Nitrogen incorporated on the oxygen sublattice (N_O) (4-fold site) in NaC2O2 in P2_1/c (with 12.5% nitrogen) was studied in PBEsol+D3, where its net spin moment of the cell equals 1 μB and its largest spin moment on one atom equals 0.541 μB.
Within DFT-r2SCAN, MgCu2Zn4 in R-3m is found to have a density of states within about 0.2 eV of the Fermi level of 0.181 states/eV per atom.
Si substituting for Ge in Ti4AlGeC2 in P-6m2 (1 in 4) was studied in DFT-r2SCAN, where its lattice constant a equals 3.069 Å, its lattice constant c equals 13.28 Å, its mean distance from the doped site to its 12 nearest neighbours equals 2.894 Å and its change in volume per atom equals -0.387 %.
Within DFT-r2SCAN, tin incorporated on the gallium sublattice (Sn_Ga) in Mg8Ga in I4/mmm (1 out of 8) is found to have a substitution energy of -0.24 eV.
HgZnS2 in Pmn21 was studied in DFT-PBEsol, where its volume equals 22.0 Å³/atom.
The (100) face of EuCoGe3 in I4mm (6.4 Å thick) was studied in MACE-MPA-0 (machine-learned potential), where its surface energy equals 0.92 J/m2.
A neutral Bi-on-Al antisite (site 2 of 2) in LaBiAl2O6 in R3 (40-atom cell, from the pure elements) was studied in DFT-r2SCAN, where its defect formation energy equals 9.84 eV.
Within rVV10, an isolated sheet of AgInP2Se6 in P-31c (1L nanosheet) is found to have a mean electron mass of 0.20 m_e.
Within r²SCAN+D3(BJ)-ATM, the (101) face of La2Pd2Ge in P4/mbm (10.6 Å thick) is found to have a surface energy of 1.14 J/m2.
Within HISS, the (11-20) surface of InNiO3 in R3c (5.2 Å film) is found to have a net moment of 0.20 μB/atom.
Within PET-MAD-S 1.6 (machine-learned potential), the (001) surface of In2Cu2Sn in C2/c (8.6 Å film) is found to have a surface energy of 0.97 J/m2.
Within DFT-HSE06, gallium(III) telluride in Cm is found to have a theoretical widest gap near the Fermi level of 0.936 eV and a theoretical gap between filled and empty levels of 0.936 eV. In experiments on Ga2Te3 (sphalerite type, F-43m), the band gap is 1.1 eV.
A neutral vacancy on the tellurium sublattice (V_Te) (site 1 of 4) in CdZn4SeTe4 in Cm (30 atoms per supercell) was studied in DFT-r2SCAN, where its theoretical widest gap near the Fermi level equals 0.453 eV and its theoretical gap between filled and empty levels equals 0.453 eV.
The (001) face of NaCl-type neptunium monosulfide (8.1 Å thick) was studied in PBEsol+D4, where its surface energy equals 1.54 J/m2.
TeAsCl in P3m1 was studied in rVV10, where its volume equals 27.5 Å³/atom.
Tungsten incorporated on the palladium sublattice (W_Pd) (site 2 of 2) in TiAl3-type Pd3In in I4/mmm (1 out of 24) was studied in DFT-PBEsol, where its substitution energy equals 1.94 eV.
V2CdBr6 in C2/m was studied in rVV10 (remark: not the ground state), where its energy of formation equals -1.10 eV/atom.
A neutral Ag vacancy (next to 3 Ag, 8 Ca and 3 Rh) in Ca4RhAg3 in R-3m (32-atom cell) was studied in r²SCAN+D3(BJ)-ATM, where its density of states within about 0.4 eV of the Fermi level equals 0.488 states/eV per atom.
A neutral N interstitial in HgZnC4N4Se4 in P1 (28-atom cell, from the pure elements) was studied in DFT (LDA) (remark: doubtful: it includes the strain energy of another functional's geometry), where its defect formation energy equals 2.39 eV.
TaWMoP3 in P-6m2 was studied in SOGGA, where its density of states within about 0.4 eV of the Fermi level equals 0.427 states/eV per atom.
eulytite (bismuth orthosilicate) was studied in r²SCAN+D3(BJ)-ATM, where its energy of formation equals -2.21 eV/atom.
PbSnSSe in P2/m was studied in DFT-r2SCAN, where its lattice constant a equals 7.339 Å, its lattice constant b equals 4.242 Å and its lattice constant c equals 7.361 Å.
Within TASK, MgHgS2 in R-3m is found to have a mean electron mass of 0.36 m_e.
VO in R-3m was studied in PBEsol+DMFT, where its largest lasting moment of a d shell in the paramagnet equals 0.535 μB, its largest instantaneous moment of a d shell equals 1.789 μB and its mass enhancement of the quasiparticles equals 1.892.